Calculated properties

At the HSE06 on r2SCAN geometries level, an O atom (bonded to 1 Ga and 2 Zn; 2.70 Å from the defect) at interstitial H (charge -1; as H on metal; nearest metals Zn at 1.7 Å, Zn at 1.7 Å, In at 2.8 Å, Ga at 3.0 Å and Zn at 3.4 Å) in amorphous mixed oxide of indium, gallium and zinc in the atomic proportions 1:1:4 (remark: such values missed their lab check; a learned potential made the glass; usually not the lowest form at this charge) shows a quadrupole coupling C_Q of ¹⁷O of 4.80 MHz.
According to scalar-relativistic r2SCAN, a neutral Fe atom interacting with a neutral Y atom in vacuum (lowest electronic state found, interaction energy divided by the bare nuclear Coulomb repulsion) (remark: not checked against measurements) has a screening function (2 Å apart) of -0.000265.